Calculated properties

The recoil ejection of H from the surface of H-terminated Si(111) with an additional 5.2 H per nm² (outermost H atom with 1 H-Si bond to the surface, recoil along the outward surface normal, 1.15 nm² cell, 0 K) was studied in r²SCAN molecular dynamics (remark: not checked against measurements), where its outward kinetic energy of the emitted hydrogen atom far from the surface, estimated for a recoil of 4.29 eV equals 0.00 eV, its outward kinetic energy of the emitted hydrogen atom far from the surface, estimated for a recoil of 4.526 eV equals 0.16 eV and its outward kinetic energy of the emitted hydrogen atom far from the surface, estimated for a recoil of 5.651 eV equals 1.44 eV. Within r²SCAN molecular dynamics, the recoil ejection of H from the surface of α-cristobalite SiO2(101) with 4.9 F per nm², then modified (added HF: 4.9 per nm²) (kick along the outward normal to the H atom and not to its ligands, which has 1 H-F bond to the surface or its ligands and lies 1.16 Å below the highest atom, 1.63 nm² cell at 0 K) (remark: not checked against measurements) is found to have an outward kinetic energy of the emitted hydrogen atom far from the surface, estimated for a recoil of 7.445 eV of 0.15 eV and an outward kinetic energy of the emitted hydrogen atom far from the surface, estimated for a recoil of 9.246 eV of 2.28 eV. Within r²SCAN molecular dynamics, the recoil ejection of H from the surface of rearranged form of amorphous HfO2 with F, then modified (added HF: 5.0 per nm²) (H bonded to 1 surface F atom and 2.36 Å lower than the highest atom, initial velocity along the outward normal, 1.19 nm² supercell, T = 0 K) (remark: not checked against measurements; a learned potential made the glass) is found to have an outward kinetic energy of the emitted hydrogen atom far from the surface, estimated for a recoil of 6.498 eV of 0.10 eV and an outward kinetic energy of the emitted hydrogen atom far from the surface, estimated for a recoil of 8.958 eV of 2.69 eV.